Simulation summary

Within r2SCAN, SrPd2InSi in P4/nmm is found to have a formation energy of -0.8 eV/atom.
AgCu7 in I4/mmm was studied in vdW-DF3-opt2 (remark: doubtful: it includes the strain energy of another functional's geometry), where its formation energy equals 0.0 eV/atom.
Within LAK, wolframite-type GaNbO4 (remark: doubtful: it includes the strain energy of another functional's geometry) is found to have a formation energy of -2.6 eV/atom.
ordered KI0.5Br1.5 in C2/m was studied in HSE06 (remark: doubtful: it includes the strain energy of another functional's geometry), where its formation energy equals -1.3 eV/atom.
Nb3VCu8 in C2/m was studied in PBEsol (remark: doubtful: it relaxed to a cell whose proportions differ from the given one's by over 8%), where its formation energy equals 0.1 eV/atom.
ScTiAs2 in C2/m was studied in PET-MAD-S 1.6 (machine-learned potential), where its formation energy equals -1.3 eV/atom.
Ca5RhPd4 in P4/mmm was studied in r2SCAN+SOC (remark: doubtful: it includes the strain energy of another functional's geometry), where its formation energy equals -0.6 eV/atom.
Pd4Ge in Cmmm was studied in r2SCAN, where its formation energy equals -0.3 eV/atom.
Within vdW-DF-cx, TiNiAl2 in P3m1 (remark: doubtful: it includes the strain energy of another functional's geometry) is found to have a formation energy of -0.2 eV/atom.
SrNiF6 in R-3m was studied in r2SCAN+rVV10, where its formation energy equals -2.8 eV/atom.
Ca3Y3P3Te2S in Cm was studied in HSE06, where its formation energy equals -1.8 eV/atom.
SiBiTe3 in P-31m was studied in rVV10, where its formation energy equals -0.2 eV/atom.